First-principles data

At the r²SCAN+rVV10 level, a 5-atom Fe cluster on Ru(0001) (lowest heaped or upright form) (remark: the program warned about an electronic state) shows a shortest intracluster Fe–Fe distance of 2.37 Å, a shortest interatomic distance to Ru in the surface of 2.42 Å, an overall charge state of the cluster from Bader charge analysis of 1.18 e, a Hirshfeld-partitioned net spin moment on the supported cluster of 16.2 μ_B and an adhesion energy from a single-point free-cluster reference at the supported geometry (positive if bound) of 11.96 eV. At the r²SCAN+rVV10 level, a 5-atom Fe cluster on bare monoclinic HfO2(-111) (lowest flat-lying form) (remark: the flat form isn't level) shows a shortest intracluster Fe–Fe distance of 2.24 Å, a shortest interatomic distance to O in the surface of 1.94 Å, an overall charge state of the cluster from Bader charge analysis of 0.68 e, a Hirshfeld-partitioned net spin moment on the supported cluster of 15.9 μ_B and an adhesion energy from a single-point free-cluster reference at the supported geometry (positive if bound) of 6.57 eV. According to PBEsol, a 3-atom Fe cluster on bare TiN(111), ending in Ti (lowest flat-lying form) (remark: the slab's magnetism may be an artefact) has a shortest intracluster Fe–Fe distance of 2.29 Å, a shortest interatomic distance to Ti in the surface of 2.49 Å, an overall charge state of the cluster from Bader charge analysis of -1.58 e, a Hirshfeld-partitioned net spin moment on the supported cluster of 7.2 μ_B and an adhesion energy from a single-point free-cluster reference at the supported geometry (positive if bound) of 9.21 eV.